Computed values

TiPd$_{5}$Cu$_{4}$ [P4/mmm]
functional: r²SCAN
optical absorption per unit volume of a small spherical particle in water between 400 and 700 nm: 16 μm²/μm³
optical absorption per unit volume of a small spherical particle in water between 700 and 1350 nm: 3.9 μm²/μm³

ordered CoTe$_{1.5}$Se$_{0.5}$ [C2/m]
functional: r²SCAN+rVV10
optical absorption per unit volume of a small spherical particle in water between 400 and 700 nm: 18 μm²/μm³
optical absorption per unit volume of a small spherical particle in water between 700 and 1350 nm: 6.5 μm²/μm³

Y$_{8}$PtP$_{3}$Se$_{4}$ [R$\bar{3}$m]
functional: r²SCAN
optical absorption per unit volume of a small spherical particle in water between 400 and 700 nm: 11 μm²/μm³
optical absorption per unit volume of a small spherical particle in water between 700 and 1350 nm: 17 μm²/μm³

CoAs [P6$_{3}$/mmc]
functional: r²SCAN
optical absorption per unit volume of a small spherical particle in water between 400 and 700 nm: 19 μm²/μm³
optical absorption per unit volume of a small spherical particle in water between 700 and 1350 nm: 5.7 μm²/μm³

YAuAl$_{2}$ [Cmcm]
functional: r²SCAN
optical absorption per unit volume of a small spherical particle in water between 400 and 700 nm: 12 μm²/μm³
optical absorption per unit volume of a small spherical particle in water between 700 and 1350 nm: 3.8 μm²/μm³

Y3C2 [R-3c]
functional: r²SCAN
optical absorption per unit volume of a small spherical particle in water between 400 and 700 nm: 17 μm²/μm³
optical absorption per unit volume of a small spherical particle in water between 700 and 1350 nm: 5.9 μm²/μm³

La$_{4}$CO$_{3}$ [P2/c]
functional: r²SCAN
optical absorption per unit volume of a small spherical particle in water between 400 and 700 nm: 25 μm²/μm³
optical absorption per unit volume of a small spherical particle in water between 700 and 1350 nm: 26 μm²/μm³

CaPtGe$_{2}$ [Cmcm]
functional: r²SCAN
optical absorption per unit volume of a small spherical particle in water between 400 and 700 nm: 16 μm²/μm³
optical absorption per unit volume of a small spherical particle in water between 700 and 1350 nm: 6.7 μm²/μm³

La$_{2}$Au$_{4}$AlGe$_{3}$ [P$\bar{4}$m2]
functional: r²SCAN
optical absorption per unit volume of a small spherical particle in water between 400 and 700 nm: 15 μm²/μm³
optical absorption per unit volume of a small spherical particle in water between 700 and 1350 nm: 6.8 μm²/μm³

FeNi$_{2}$Ga$_{3}$ [P4/mmm]
functional: r²SCAN
optical absorption per unit volume of a small spherical particle in water between 400 and 700 nm: 18 μm²/μm³
optical absorption per unit volume of a small spherical particle in water between 700 and 1350 nm: 5.8 μm²/μm³

VFe$_{4}$Au [F$\bar{4}$3m]
functional: r²SCAN
optical absorption per unit volume of a small spherical particle in water between 400 and 700 nm: 13 μm²/μm³
optical absorption per unit volume of a small spherical particle in water between 700 and 1350 nm: 4.0 μm²/μm³

MgRhAg [P3m1]
functional: r²SCAN
optical absorption per unit volume of a small spherical particle in water between 400 and 700 nm: 18 μm²/μm³
optical absorption per unit volume of a small spherical particle in water between 700 and 1350 nm: 5.5 μm²/μm³

AgPd3O6 [Cmmm]
functional: r²SCAN
optical absorption per unit volume of a small spherical particle in water between 400 and 700 nm: 14 μm²/μm³
optical absorption per unit volume of a small spherical particle in water between 700 and 1350 nm: 2.5 μm²/μm³

CaSc$_{3}$Pt$_{8}$ [R3m]
functional: r²SCAN
optical absorption per unit volume of a small spherical particle in water between 400 and 700 nm: 12 μm²/μm³
optical absorption per unit volume of a small spherical particle in water between 700 and 1350 nm: 4.0 μm²/μm³

Y$_{2}$TiIr$_{3}$Si$_{4}$ [P$\bar{4}$m2]
functional: r²SCAN
optical absorption per unit volume of a small spherical particle in water between 400 and 700 nm: 19 μm²/μm³
optical absorption per unit volume of a small spherical particle in water between 700 and 1350 nm: 6.1 μm²/μm³

Ta$_{3}$SiN$_{4}$ [Pm$\bar{3}$m]
functional: r²SCAN
optical absorption per unit volume of a small spherical particle in water between 400 and 700 nm: 15 μm²/μm³
optical absorption per unit volume of a small spherical particle in water between 700 and 1350 nm: 2.3 μm²/μm³

TiSnS3 [P21/m]
functional: r²SCAN+rVV10
optical absorption per unit volume of a small spherical particle in water between 400 and 700 nm: 12 μm²/μm³
optical absorption per unit volume of a small spherical particle in water between 700 and 1350 nm: 4.3 μm²/μm³

Ru3Pt2 [C2/m]
functional: r²SCAN
optical absorption per unit volume of a small spherical particle in water between 400 and 700 nm: 6.2 μm²/μm³
optical absorption per unit volume of a small spherical particle in water between 700 and 1350 nm: 1.8 μm²/μm³

Ca3Au7Si4 [Imm2]
functional: r²SCAN
optical absorption per unit volume of a small spherical particle in water between 400 and 700 nm: 15 μm²/μm³
optical absorption per unit volume of a small spherical particle in water between 700 and 1350 nm: 5.7 μm²/μm³

BaPt$_{2}$Au$_{4}$ [I4/mmm]
functional: r²SCAN
optical absorption per unit volume of a small spherical particle in water between 400 and 700 nm: 18 μm²/μm³
optical absorption per unit volume of a small spherical particle in water between 700 and 1350 nm: 5.1 μm²/μm³

AcRu$_{2}$Si$_{2}$ [I4/mmm]
functional: r²SCAN
optical absorption per unit volume of a small spherical particle in water between 400 and 700 nm: 17 μm²/μm³
optical absorption per unit volume of a small spherical particle in water between 700 and 1350 nm: 7.3 μm²/μm³

HfV$_{3}$B$_{4}$ [Pmm2]
functional: r²SCAN
optical absorption per unit volume of a small spherical particle in water between 400 and 700 nm: 12 μm²/μm³
optical absorption per unit volume of a small spherical particle in water between 700 and 1350 nm: 4.7 μm²/μm³

Pt$_{6}$Ga$_{8}$Al [R$\bar{3}$]
functional: r²SCAN
optical absorption per unit volume of a small spherical particle in water between 400 and 700 nm: 14 μm²/μm³
optical absorption per unit volume of a small spherical particle in water between 700 and 1350 nm: 8.0 μm²/μm³

Bi$_{8}$Te$_{3}$ [R$\bar{3}$m]
functional: r²SCAN+rVV10
optical absorption per unit volume of a small spherical particle in water between 400 and 700 nm: 6.9 μm²/μm³
optical absorption per unit volume of a small spherical particle in water between 700 and 1350 nm: 2.3 μm²/μm³